Simulation summary

Ga3OsY2 (space group P63/mmc, No. 194) was studied in DFT (r2SCAN), where its magnetic moment per atom equals 0.0 μB per atom.
Within r2SCAN+rVV10, Rb2In2As2O (space group P63/mmc) is found to have a magnetic moment per atom of 0.0 μB per atom.
Within DFT (r2SCAN), Ca(SH)2 (space group P-3m1) is found to have a magnetic moment per atom of 0.0 μB per atom.
CaLiAs (space group Pnma, No. 62) was studied in DFT (r2SCAN), where its magnetic moment per atom equals 0.0 μB per atom.
CoZnF6 (space group R-3, No. 148) was studied in DFT (r2SCAN), where its magnetic moment per atom equals 0.0 μB per atom.
Al2NiHo (space group Cmcm, No. 63) was studied in DFT (r2SCAN) (remark: 4f moments left out), where its magnetic moment per atom equals 0.0 μB per atom.
Ca2AuN (space group Cmcm) was studied in DFT (r2SCAN), where its magnetic moment per atom equals 0.0 μB per atom.
Within r2SCAN+D4, C2H6Te2 (space group C2/c, No. 15) is found to have a magnetic moment per atom of 0.0 μB per atom.
Within HSE06+D3, Zn2Cd3TeSe4 (space group P1, No. 1) is found to have a magnetic moment per atom of 0.0 μB per atom.
Within DFT (r2SCAN), W2FeB2 (space group Immm) (remark: the magnetic order is undecided) is found to have a magnetic moment per atom of 0.0 μB per atom.
Within DFT (r2SCAN), Bi2SeO10Te2 (space group C2/c, No. 15) is found to have a magnetic moment per atom of 0.0 μB per atom.
KBaCu (space group P-3m1) was studied in DFT (r2SCAN), where its magnetic moment per atom equals 0.0 μB per atom.